We ran r2SCAN meta-GGA on an O vacancy near the interface of amorphous Al2O3 on bixbyite In2O3(001) (4.1 Å into the amorphous Al2O3 from interface 2, at a site bonded to 3 Al) (remark: one site in one model; one charge is only metastable; a nearby site is lower; a lower state of another sort isn't counted; not converged with the cell's size; a lower structure may be missing; the same calculation in HSE06 missed its lab check) and found that its +2/0 ionization level above the VBM of bixbyite In2O3 is 3.56 eV.